{"compound": "Ca-Au-Zn compound Ca₂AuZn₃", "space_group": "#8", "method": "r2SCAN", "a [Å]": 10.48, "lattice parameter b [Å]": 4.523, "lattice parameter c [Å]": 7.320, "mass per unit volume [g cm⁻³]": 6.250, "average nearest-neighbour interatomic distance [Å]": 2.773, "average distance from Ca to its 16 nearest neighbors [Å]": 3.347}
{"compound": "RhTeBr", "space_group": "#156", "method": "PET-OMat-S+D3(BJ) (machine-learned potential)", "lowest optical phonon frequency at Γ (imaginary shown as negative) [cm⁻¹]": 111.2}
{"compound": "Nb-W compound Nb₄W₃", "space_group": "#69", "method": "r2SCAN", "a [Å]": 4.562, "lattice parameter b [Å]": 4.561, "lattice parameter c [Å]": 22.84, "mass per unit volume [g cm⁻³]": 12.90, "average nearest-neighbour interatomic distance [Å]": 2.783, "average distance from Nb to its 14 nearest neighbors [Å]": 2.999}
{"compound": "Ca-Zn-Al compound CaZn₂Al₂", "space_group": "#129", "system": "Sn substituting for Zn (5-fold site), 12.5% Sn doping", "method": "rMS-RPBEl", "density of electronic states g(E) within roughly 0.4 eV on either side of the Fermi level [states/eV per atom]": 0.294}
{"compound": "Au3Ag", "space_group": "I4/mmm", "method": "PBEsol", "average volume per atom [Å^3/atom]": 17}
{"compound": "Nb-V-Pd compound Nb₂VPd₉", "space_group": "#123", "system": "neutral B interstitial, supercell size: 24 atoms, reference: pure elements", "method": "PBEsol", "E_form [eV]": 1.1}
{"compound": "La₂AgCu₄Ge₃ (lanthanum silver copper germanide)", "space_group": "#115", "method": "HSEsol", "density of electronic states g(E) within roughly 0.4 eV on either side of the Fermi level [states/eV per atom]": 0.320}
{"compound": "UFeSi (uranium iron silicide)", "space_group": "#62", "system": "(010) surface, 7.7 Å thin film", "method": "PBEsol", "computed VBM–CBM gap [eV]": 0.0}
{"compound": "B1 TiC", "system": "Ce substituting for Ti, 1 out of 16", "method": "PBEsol", "substitutional energy [eV]": 4.4}
{"compound": "GaAlP2", "space_group": "P21/m", "system": "neutral Ga-on-Al antisite, 32-atom cell, from the pure elements", "method": "PBEsol", "E_form [eV]": 0.1}
{"compound": "Sn₃Ge₂ (tin germanide)", "space_group": "#119", "system": "neutral Ge antisite on the Sn site (site 2 of 3), 30-atom host supercell, Sn-rich regime", "method": "PET-OMat-S (machine-learned potential)", "E_form [eV]": -0.1}
{"compound": "Cs₄FeO₃ (cesium iron oxide)", "space_group": "#2", "method": "r2SCAN", "computed largest spacing between adjacent energy levels near the Fermi level [eV]": 1.240, "computed E_LUMO − E_HOMO [eV]": 1.240}
{"compound": "Ti-Ni-Cu compound TiNi₂Cu", "space_group": "#59", "system": "(001) surface, 8.7 Å thin film", "method": "PBEsol", "E_surf [J/m2]": 2.3}
{"compound": "Ti2RhNiSb2", "space_group": "R3m", "method": "TM", "density of electronic states g(E) within roughly 0.4 eV on either side of the Fermi level [states/eV per atom]": 0.849}
{"compound": "Nb-V-Ru compound Nb₄VRu", "space_group": "#123", "method": "AM05", "density of electronic states g(E) within roughly 0.4 eV on either side of the Fermi level [states/eV per atom]": 0.945}
{"compound": "Cs₂Ni₃S₄ (cesium nickel sulfide)", "space_group": "#194", "system": "Bi substituting for Ni, 1 out of 12", "method": "r2SCAN", "lattice parameter c [Å]": 15.30, "average nearest-neighbor distance at the 4-coordinate dopant site [Å]": 2.728, "change in cell volume per atom [%]": 4.143}
{"compound": "Ga₆Al₂N₅P₃", "space_group": "#8", "system": "Sn substituting for P (site 3 of 3), 1 out of 6", "method": "r2SCAN", "a [Å]": 13.02, "lattice parameter b [Å]": 3.364, "lattice parameter c [Å]": 12.02, "average nearest-neighbor distance at the 4-coordinate dopant site [Å]": 2.441, "change in cell volume per atom [%]": 2.613}
{"compound": "Ru₄NiAl₂Ge₃ (ruthenium nickel aluminum germanide)", "space_group": "#8", "method": "r2SCAN+rVV10", "remark": "doubtful: it includes the strain energy of another functional's geometry", "ΔEf [eV atom⁻¹]": -0.4}
{"compound": "Ir-Sn compound IrSn", "space_group": "#164", "system": "vanadium substituting for Sn, 1 out of 18", "method": "PBEsol", "density of electronic states g(E) within roughly 0.4 eV on either side of the Fermi level [states/eV per atom]": 0.428}
{"compound": "Ag-Al compound AgAl₅", "space_group": "#164", "system": "Si substituting for Al (site 1 of 3), 1 out of 20", "method": "r2SCAN+rVV10", "substitutional energy [eV]": 0.6}
{"compound": "Co₂GeSi", "space_group": "#146", "system": "neutral Co-site vacancy (site 3 of 4), supercell size: 32 atoms, reference: pure elements", "method": "MACE-MPA-0+D3(BJ) (machine-learned potential)", "E_form [eV]": 1.5}
{"compound": "HfNb₅C₃N₃", "space_group": "#156", "system": "Zr substituting for Hf, 1 out of 4", "method": "r2SCAN", "substitutional energy [eV]": 0.2}
{"compound": "Hf₂InC (hafnium indium carbide)", "space_group": "#160", "system": "Zr substituting for Hf (site 1 of 2), 1 out of 14", "method": "HSE06", "remark": "doubtful: it includes the strain energy of another functional's geometry", "substitutional energy [eV]": -0.1}
{"compound": "InGaAl₂P₄ (indium gallium aluminum phosphide)", "space_group": "#121", "system": "(100) surface, 11.1 Å thin film", "method": "r2SCAN+rVV10", "E_surf [J/m2]": 1.4}
{"compound": "Ca₂PtSi (calcium platinum silicide)", "space_group": "#160", "system": "neutral Si-site vacancy, supercell size: 28 atoms", "method": "PBEsol", "density of electronic states g(E) within roughly 0.4 eV on either side of the Fermi level [states/eV per atom]": 0.668}
{"compound": "MnFeCoNi", "space_group": "I-4m2", "method": "HSE06", "computed VBM–CBM gap [eV]": 0.0}
{"compound": "SrCaMg₄O₆ (strontium calcium magnesium oxide)", "space_group": "#12", "method": "HSE06", "computed VBM–CBM gap [eV]": 4.9}
{"compound": "MgRh2Zn2", "space_group": "P4/mbm", "system": "(100) surface, 10.3 Å film", "method": "HSE06", "density of electronic states g(E) within roughly 0.2 eV on either side of the Fermi level [states/eV per atom]": 0.271}
{"compound": "CdZnGeO₄", "space_group": "#8", "method": "r2SCAN", "ΔEf [eV atom⁻¹]": -1.5}
{"compound": "Co3Si", "space_group": "I4/mmm", "method": "r2SCAN", "average volume per atom [Å^3/atom]": 11}
{"compound": "VHfTaC₃ (vanadium hafnium tantalum carbide)", "space_group": "#107", "system": "(100) surface, 6.3 Å thin film", "method": "PBEsol", "density of electronic states g(E) within roughly 0.2 eV on either side of the Fermi level [states/eV per atom]": 0.586}
{"compound": "KLiS (potassium lithium sulfide)", "system": "slab cut parallel to the (100) plane, ca. 13 Å thick", "method": "HISS+SOC", "computed VBM–CBM gap [eV]": 3.8}